ωB97M-V/SMD//B3LYP-D4 gives the second transition state in the aqueous cleavage of the Si-Si bond of SiH(OSiH3)(SiH3)-SiH3 (a cluster model of silicon's native oxide) by NH2O⁻ (3 further explicit waters, etchant at 1 mol/L, associative path; at this point: Si-Si breaks) a Si-Si WBO (bond to leaving group) of 0.20, an IAO atomic charge at the Si centre of 1.11 e and a leaving Si atom charge (IAO) of -0.18 e. ωB97M-V/SMD//B3LYP-D4 gives transition state 2 for oxidative attack of aqueous H₂O₂ on the Si-Si bond of the Si model cluster SiH(SiH₃)₂-SiH₃ (4 further explicit waters, etchant at 1 mol/L, multistep oxidation; at this point: Si-O forms, Si-Si breaks, O-O breaks and 2 H transfers) a Si-Si WBO (bond to leaving group) of 0.69, an IAO atomic charge at the Si centre of -0.02 e, a leaving Si atom charge (IAO) of 0.66 e and a Si-O Wiberg bond order (forming bond) of 0.17.